W3MoS8 (Pmm2, No. 25) ((010) biaxial strain, ε_∥ = +1.6%, ε_⊥ = 0) was studied in PBE+D3(BJ), where its directionally averaged hole effective mass (harmonic mean) equals 0.618 m_e, its elastic strain energy equals 8.081 meV per atom and its average of the two in-plane principal stresses (tension taken as positive) equals 4.506 GPa.

Within PBEsol+D3(BJ), Mg4STe3 (P-4m2, No. 115) (remark: doubtful) is found to have a directionally averaged hole effective mass (harmonic mean) of 0.446 m_e.

Within mBJ, B2NP (P-6m2, No. 187) (remark: doubtful) is found to have a directionally averaged hole effective mass (harmonic mean) of 0.160 m_e.

vacancy-ordered double perovskite Cs2SnCl6 (+2.4% [001] uniaxial strain) was studied in DFT-LDA (remark: doubtful), where its directionally averaged hole effective mass (harmonic mean) equals 1.294 m_e.

NiBi2PbO6 (R3, No. 146) was studied in r2SCAN meta-GGA (remark: doubtful), where its directionally averaged hole effective mass (harmonic mean) equals 3.917 m_e.

In2GaAl3P3As3 (Cm, No. 8) was studied in DFT (PBEsol), where its directionally averaged hole effective mass (harmonic mean) equals 0.209 m_e.

Within DFT-LDA, YSc2In2N5 (R3m) (+2.4% biaxial strain in the (0001) plane) is found to have a directionally averaged hole effective mass (harmonic mean) of 0.611 m_e and an average of the two in-plane principal stresses (tension taken as positive) of 9.660 GPa.

Sc2InGaS6 (Cm) was studied in DFT-LDA, where its directionally averaged hole effective mass (harmonic mean) equals 0.650 m_e.

rock-salt CsF (Fm-3m, No. 225) was studied in r2SCAN meta-GGA, where its directionally averaged hole effective mass (harmonic mean) equals 2.002 m_e.

Within r2SCAN+rVV10, SnSi5 (P21/m) (-1% biaxial strain in the (001) plane) (remark: doubtful: the gap is so narrow that the bands may be inverted) is found to have a directionally averaged hole effective mass (harmonic mean) of 0.246 m_e.

Within DFT (PBEsol), Na2H2BiI (Pm, No. 6) (remark: doubtful) is found to have a directionally averaged hole effective mass (harmonic mean) of 0.653 m_e.

GaP (R-3m, No. 166) was studied in revPBE+D3(BJ), where its directionally averaged hole effective mass (harmonic mean) equals 0.231 m_e. Measurements on GaP (phase not stated) find a hole mass of 0.6 m_e (4 K).

Within DFT (PBE), InGaO3 (R32, No. 155) ((0001) biaxial strain, ε_∥ = -2.25%, ε_⊥ = 0) (remark: doubtful) is found to have a directionally averaged hole effective mass (harmonic mean) of 2.250 m_e and an elastic strain energy of 18.01 meV per atom.

In2AlPAs2 (Imm2, No. 44) (+1.5% [010]/[001] shear strain) was studied in r2SCAN meta-GGA, where its directionally averaged hole effective mass (harmonic mean) equals 0.176 m_e, its elastic strain energy equals 0.841 meV per atom and its stress in shear equals 0.705 GPa.

CdHgS2 (Cm, No. 8) (-1% [100] uniaxial strain) was studied in AM05, where its directionally averaged hole effective mass (harmonic mean) equals 0.196 m_e, its elastic strain energy equals 0.371 meV per atom and its uniaxial tensile stress (negative in compression) equals -0.460 GPa.

CdS (I-4m2, No. 119) (fixed MnS cell) was studied in r2SCAN meta-GGA, where its directionally averaged hole effective mass (harmonic mean) equals 0.350 m_e and its Γ-point frequency of the computational cell's topmost phonon branch equals 363.0 cm^-1. In the lab, unstrained CdS (phase not stated) shows a hole mass of 0.8 m_e (weighted average).